C2H8N2 (space group P2_1/c), pressurized to 4 GPa by TASK -> m_e* 0.60 m₀